IrSc$_6$Sb$_2$ (space group P-62m, no. 189) / r2SCAN meta-GGA / absorption of a small sphere in water (400 to 700 nm) 15 μm²/μm³ / absorption of a small sphere in water (700 to 1350 nm) 6.4 μm²/μm³
SrPt2P2 (space group P4/nmm) / r2SCAN meta-GGA / absorption of a small sphere in water (400 to 700 nm) 24 μm²/μm³ / absorption of a small sphere in water (700 to 1350 nm) 7.1 μm²/μm³
Mn$_4$NbMg (space group F-43m, no. 216) / r2SCAN meta-GGA / absorption of a small sphere in water (400 to 700 nm) 13 μm²/μm³ / absorption of a small sphere in water (700 to 1350 nm) 3.3 μm²/μm³
Zr$_3$Ag$_3$S$_8$ (space group R-3m, no. 166) / r2SCAN meta-GGA / absorption of a small sphere in water (400 to 700 nm) 11 μm²/μm³ / absorption of a small sphere in water (700 to 1350 nm) 3.5 μm²/μm³
Zn$_3$PtLa$_2$Ge$_4$ (space group P-4m2, no. 115) / r2SCAN meta-GGA / absorption of a small sphere in water (400 to 700 nm) 14 μm²/μm³ / absorption of a small sphere in water (700 to 1350 nm) 4.0 μm²/μm³
ScZn2Ga (space group P4/mmm) / r2SCAN meta-GGA / absorption of a small sphere in water (400 to 700 nm) 15 μm²/μm³ / absorption of a small sphere in water (700 to 1350 nm) 6.4 μm²/μm³
GaAu$_2$LaSi (space group P4/nmm, no. 129) / r2SCAN meta-GGA / absorption of a small sphere in water (400 to 700 nm) 17 μm²/μm³ / absorption of a small sphere in water (700 to 1350 nm) 8.1 μm²/μm³
Ga$_2$CaSr$_2$Ge$_2$ (space group Immm, no. 71) / r2SCAN meta-GGA / absorption of a small sphere in water (400 to 700 nm) 11 μm²/μm³ / absorption of a small sphere in water (700 to 1350 nm) 4.3 μm²/μm³